The (100) surface of Ca2TaN3 (Cmc21) was studied in r2SCAN, where its adsorption energy of whole H2 in r2SCAN equals -0.11 eV.
La$_{3}$Sb$_{2}$Se$_{3}$(001) surface (P2$_{1}$/m, monoclinic) was studied in r2SCAN, where its adsorption energy of whole H2 in r2SCAN equals -0.10 eV.
Within r2SCAN, NaMo$_{2}$O$_{5}$(001) surface (P$\bar{1}$, triclinic) is found to have an adsorption energy of whole H2 in r2SCAN of -0.07 eV.
Sr$_{5}$CaSi$_{2}$O$_{10}$(100) surface (P2$_{1}$, monoclinic) was studied in r2SCAN, where its adsorption energy of whole H2 in r2SCAN equals -0.17 eV.